Computed values

r²SCAN predicts that As2 Co1 Mn1 [#164] has an unscreened Drude plasma energy of 4.85 eV, a lowest bare plasma energy over all polarisations of 4.29 eV, a lowest plasmon excitation energy of 19.49 eV, a localized surface plasmon resonance quality factor −ε_1/ε_2 at 633 nm of 0.05, a solar absorptivity of the opaque material of 43 % and a visible light transmission (VLT) through a 10 nm film of 26 %. r2SCAN+rVV10 shifted to the HSE06 gap gives C12H11ClN4O2 [P-1] a refractive index at 589 nm for light polarized at 31° to b of 1.50, a 589 nm refractive index for polarization 56° off the c-axis of 1.87 and a 589 nm refractive index for polarization 39° off the c-axis of 2.21. r²SCAN gives Ge3 In1 Y4 [#25] a real permittivity ε′ at 633 nm of 8.6 and an imaginary relative permittivity (2nk) at 633 nm of 13. r²SCAN gives La3 Mg7 Sn4 [#12] an average imaginary part of the interband relative permittivity (800–2500 nm) of 32. r²SCAN predicts that Fe1 P6 Si1 [#12] has a d_NN(Fe–P) of 2.20 Å, a closest P–P contact distance of 2.20 Å and a d_NN(Si–P) of 2.35 Å. r²SCAN predicts that In1 Pd2 Zr2 [#136] has a perceptual lightness L* of 79, an a* value of -2, a CIE 1976 b* coordinate of 3 and a C*_ab of 3. r²SCAN gives Ca1 F1 K1 Nb2 O6 [#74] an energy above the ground-state hull of 13 meV per atom, a cohesive energy of 6.17 eV atom⁻¹ and a crystal density of 4.29 g/cm³. r²SCAN predicts that NiRhPd6 [P4/mmm] has a d_NN(Ni–Pd) of 2.71 Å, a closest Pd–Pd contact distance of 2.71 Å and a d_NN(Rh–Pd) of 2.73 Å. r²SCAN gives Ga2 Rh1 Zn1 [#63] (remark: metallic, and in good metals electrons carry most of the heat) a bulk/shear modulus ratio of 2.79, a P-wave velocity V_P of 4.50 km s⁻¹, a v_t of 2.22 km s⁻¹, an average sound speed v_avg of 2.49 km s⁻¹, a T_Debye of 300 K and a minimum lattice contribution to the thermal conductivity of 0.82 W/m·K. r²SCAN predicts that Fe2MnSi [P4/mmm] has an orbital-resolved DOS at E_F for Fe 3d (eV⁻¹ per Fe atom) of 0.32, an orbital-resolved DOS at E_F for Mn 3d (eV⁻¹ per Mn atom) of 0.38 and an orbital-resolved DOS at E_F for Si 3p (eV⁻¹ per Si atom) of 0.094. r²SCAN predicts that Ba2 Cu1 N2 Ni2 [#64] has a main component V_zz of the EFG tensor at Ba of -14.1 ×10²¹ V/m², an asymmetry parameter of the electric field gradient at Ba of 0.81, a Ba quadrupolar coupling constant C_Q (absolute value) of 80.6 MHz, a highest nuclear quadrupole resonance frequency of barium of 44.5 MHz, a main component V_zz of the EFG tensor at Ni of -5.06 ×10²¹ V/m² and an asymmetry parameter of the electric field gradient at Ni of 0.35. r²SCAN gives B1 Co1 W1 [#62] a perceptual lightness L* of 81, an a* value of -1, a CIE 1976 b* coordinate of 5 and a C*_ab of 5. r²SCAN gives Pt1 Sc2 [#189] a real permittivity ε′ at 633 nm of -0.79 and an imaginary relative permittivity (2nk) at 633 nm of 13. r²SCAN predicts that Ag2 Ga1 In4 [#12] has a second-order elastic constant C44 of 16.6 GPa, a second-order elastic constant C55 of 14.5 GPa, a second-order elastic constant C66 of 9.4 GPa, a second-order elastic constant C15 of 1.5 GPa, a second-order elastic constant C25 of -7.0 GPa and a second-order elastic constant C35 of -5.4 GPa. r2SCAN+rVV10 predicts that Ag1 As4 Ge1 Sn2 [#121] has an orbital-resolved DOS at E_F for Ag 4d (eV⁻¹ per Ag atom) of 0.035, an orbital-resolved DOS at E_F for Sn 5s (eV⁻¹ per Sn atom) of 0.17, an orbital-resolved DOS at E_F for Sn 5p (eV⁻¹ per Sn atom) of 0.19, an orbital-resolved DOS at E_F for Ge 4s (eV⁻¹ per Ge atom) of 0.11, an orbital-resolved DOS at E_F for Ge 4p (eV⁻¹ per Ge atom) of 0.073 and an orbital-resolved DOS at E_F for As 4s (eV⁻¹ per As atom) of 0.052. r²SCAN predicts that Ba2LaCu5S6 [C2/m] has a second-order elastic constant C11 of 76.9 GPa, a second-order elastic constant C12 of 40.4 GPa, a second-order elastic constant C13 of 35.7 GPa, a second-order elastic constant C22 of 124 GPa, a second-order elastic constant C23 of 32.1 GPa and a second-order elastic constant C33 of 109 GPa. r²SCAN predicts that Al1 Ga2 Pt1 [#63] has an average QTAIM charge of Pt of -2.37 e, an average QTAIM charge of Ga of 0.31 e and an average QTAIM charge of Al of 1.76 e. r²SCAN predicts that Y2MgSnC [P4/mmm] has a σ_abs/V for a small spherical nanoparticle in water at λ = 400–700 nm of 12 μm²/μm³ and a σ_abs/V for a small spherical nanoparticle in water at λ = 700–1350 nm of 4.7 μm²/μm³. r²SCAN predicts that Al1 Pt1 Sr1 [#129] has a resistivity × MFP, worst axis of 42.8 ×10⁻¹⁶ Ω m². r2SCAN+U+rVV10 shifted to the HSE06 gap gives Cl5 Hg1 Mn1 Na1 [#15] a refractive index n at 589 nm for polarisation normal to (100) of 1.85, a real part of the refractive index for E ∥ b at 589 nm of 1.87 and a refractive index n in the crystallographic c direction at λ = 589 nm of 1.90. r²SCAN predicts that Sc2Zn3Ge [Fmmm] has a main component V_zz of the EFG tensor at Ge of 2.96 ×10²¹ V/m², an asymmetry parameter of the electric field gradient at Ge of 0.08, a Ge quadrupolar coupling constant C_Q (absolute value) of 14.0 MHz and a highest nuclear quadrupole resonance frequency of germanium of 2.33 MHz. r2SCAN+rVV10 predicts that Al1 Au1 S2 [#49] has an avg. Bader vol. (Au) of 26.4 Å^3, an avg. Bader vol. (Al) of 5.3 Å^3 and an avg. Bader vol. (S) of 28.3 Å^3. r2SCAN+rVV10 gives Ba4 Cu12 Rb6 Se13 [#204] an E(VB) − E(VB−1) of 0.00 eV. r²SCAN gives In1 O3 Y1 [#194] an electron effective mass m* of 0.37 m0. r²SCAN gives Mg1 Sr6 Zn5 [#65] a main component V_zz of the EFG tensor at Mg of 0.20 ×10²¹ V/m², an asymmetry parameter of the electric field gradient at Mg of 0.76, a Mg quadrupolar coupling constant C_Q (absolute value) of 0.962 MHz and a highest nuclear quadrupole resonance frequency of magnesium of 0.265 MHz. r2SCAN+rVV10 predicts that As1 Br1 Ca1 Yb1 [#160] has an unscreened Drude plasma energy of 0.60 eV, a lowest bare plasma energy over all polarisations of 0.55 eV, a lowest plasmon excitation energy of 12.91 eV, a solar absorptivity of the opaque material of 78 %, a visible light transmission (VLT) through a 10 nm film of 72 % and a width of the energy range where the principal components of Re ε differ in sign of 0.00 eV. r2SCAN+rVV10 predicts that Cl4 F2 Rb2 Te1 [#12] has a calculated SOC-corrected minimum direct gap of 3.13 eV. r²SCAN predicts that P1 Sn1 Zr2 [#160] has a compression modulus of 111 GPa. r2SCAN+rVV10 predicts that C5H8N4O6 [#2] has a 2p orbital population per N atom (occupied states) of 3.0 and a barycentre of the filled part of the N 2p band referenced to the valence band edge E_v of -5.65 eV. r²SCAN predicts that Al1 In1 Sc2 [#139] has an In quadrupolar coupling constant C_Q (absolute value) of 210 MHz, a highest nuclear quadrupole resonance frequency of indium of 35.0 MHz, a main component V_zz of the EFG tensor at Al of -2.78 ×10²¹ V/m², an asymmetry parameter of the electric field gradient at Al of 0.00, an Al quadrupolar coupling constant C_Q (absolute value) of 9.84 MHz and a highest nuclear quadrupole resonance frequency of aluminum of 2.95 MHz. r²SCAN predicts that Pd5 Ti1 [#65] has an average QTAIM charge of Ti of 1.62 e and an average QTAIM charge of Pd of -0.32 e. r²SCAN predicts that the 121Sb Mössbauer spectrum of Ba3AlSb2O9 [P-3m1] has a Sb IS vs. InSb of 2.26 mm/s, a Mössbauer quadrupole coupling of antimony of 0.57 mm/s, a main component V_zz of the EFG tensor at Sb of -1.29 ×10²¹ V/m² and an asymmetry parameter of the electric field gradient at Sb of 0.00.